Crystal, Space group, Case, Theory, Result
TaNb2WC4, R3m, "(11-20) surface, 7.8 Å film", HSE06 hybrid DFT, D(E) averaged from about 0.2 eV below to about 0.2 eV above E_F 0.282 states/eV per atom
Nb2AsP, #1, "neutral vacancy on the niobium sublattice (site 1 of 4), 24-atom cell, from the pure elements", DFT (PBEsol), ΔE_f 4.31 eV
Cu4GaGe, Imma, -, BEEF-vdW, formation energy per atom 0.00 eV atom⁻¹
NaLiZnO2 (sodium lithium zinc oxide), #12, "cobalt-on-lithium substitution, 1 in 6", r²SCAN+rVV10, net spin magnetic moment per cell 2 μ_B; largest single-site spin moment (m_max) 2.031 μ_B
HfTi2VO8 (hafnium titanium vanadium oxide), -, "(001)-cut slab, about 10 Å thick (on the ordered crystal's own axes)", DFT (PBEsol), work function 5.41 eV
ZnGaNO, Pmc21, "neutral Zn-on-Ga antisite, 32-atom cell, from the pure elements", PET-OMat-S (machine-learned potential), ΔE_f 1.61 eV
chalcopyrite CuInSe2, #122, "platinum-on-copper substitution, 1 in 8", HSE06 hybrid DFT, computed highest occupied to lowest unoccupied eigenvalue gap 0.000 eV
Sc8As3Te3Se, #166, "neutral vacancy on the tellurium sublattice, 30-atom cell", HSE06 hybrid DFT, D(E) averaged from about 0.4 eV below to about 0.4 eV above E_F 0.439 states/eV per atom
Na2MoCl6 (sodium molybdenum chloride), #162, -, PBEsol+DMFT, largest lasting magnetic moment of any d shell in the paramagnetic regime 1.857 μ_B; maximum equal-time d-shell moment 2.262 μ_B
Cs2NaScH6, Fm-3m, "(110) surface, 9.4 Å film", DFT (PBEsol), surface energy per unit area 0.32 J/m^2
BaMg2Au2, I4/mmm, "neutral Au vacancy, 25-atom cell, from the pure elements", r2SCAN meta-GGA, ΔE_f 1.76 eV
Bi2Si3O9, P63/m, -, rev-vdW-DF2, computed widest band gap in the vicinity of the Fermi level 3.729 eV; computed highest occupied to lowest unoccupied eigenvalue gap 3.729 eV